DFT results

| crystal | space group | theory | result |
|---|---|---|---|
| Tl2BrCl | I41md | r2SCAN+rVV10 | mass density 6.94 g cm⁻³; ΔE vs. competing phases 26 meV atom⁻¹; atomisation energy per atom 2.93 eV atom⁻¹ |
| CNb$_4$Ti$_2$ | C2/m | r2SCAN+rVV10 | mass density 7.21 g cm⁻³; atomisation energy per atom 6.65 eV atom⁻¹; electronic density of states at the Fermi level N(E$_F$) 0.98 per eV per atom |
| beta-BrHfN | - | r2SCAN+rVV10 | mass density 8.23 g cm⁻³; ΔE vs. competing phases -157 meV atom⁻¹; atomisation energy per atom 6.27 eV atom⁻¹ |
| LiMnSi$_2$Th | P4$_2$/mmc | r2SCAN | mass density 6.48 g cm⁻³; ΔE vs. competing phases -5 meV atom⁻¹; atomisation energy per atom 4.59 eV atom⁻¹; electronic density of states at the Fermi level N(E$_F$) 0.28 per eV per atom |